Calculated properties

r²SCAN+D3(BJ)-ATM+SOC predicts that the (110) facet of Au₅Pt₄ (I4/mmm, No. 139) (18.1 Å film) has a work function of 5.62 eV. rVV10 predicts that In2Po5 (C2/m) has a GH of 11.05 GPa, an E_VRH of 28.71 GPa and a Poisson's ratio νH in the Hill approximation of 0.299. LDA predicts that the (101) facet of TlNi₂Se₂ (I4/mmm, No. 139) (7.3 Å film) has a near-Fermi-level density of states (DOS, window half-width ≈ 0.2 eV) of 0.956 states/eV per atom. PET-OMAD-S (machine-learned potential) predicts that Zn₂Pd₅Mg (I4/mmm, No. 139) has a lowest zone-centre optic mode frequency (negative when imaginary) of 108.1 cm-1. PET-OMat-S (machine-learned potential) gives Ga₄SeSTe₄ (Cm, No. 8) an atomic volume of 30.7 Å3/atom. HSE predicts that Ca at the Mg position in MnMgRb₂F₆ (Fm3̄m, No. 225) (1 in 4) has a substitution energy E_sub of -0.74 eV. SOGGA gives Ag₂RhCa₈ (C2/m, No. 12) a near-Fermi-level density of states (DOS, window half-width ≈ 0.4 eV) of 0.859 states/eV per atom. HSE predicts that a neutral Fe-on-Ni antisite (next to 4 B, 1 Fe and 10 Ni) in FeNi3B2 (C2) (36-atom cell) has a near-Fermi-level density of states (DOS, window half-width ≈ 0.4 eV) of 0.274 states/eV per atom, a degree of spin polarisation around EF of -26.66 %, a net μ_spin per cell of 22.08 Bohr magnetons and a largest on-site spin moment of 2.946 Bohr magnetons.